Computed values

1. a free-standing (110) film of 8 cation layers cut from monoclinic (P21/c) ZrO2, with 1 × (O added as a peroxide) on each face per 39 Å² cell: r²SCAN+rVV10 (remark: not checked against measurements) mean bond length of surface oxygen with 3 cation neighbours 2.13 angstrom, average Bader charge of surface O_3c -1.30 e, mean bond length of peroxide O bound to 2 cations (at the surface) 2.22 Å, mean Bader charge of peroxide O bound to 2 cations (at the surface) -0.69 e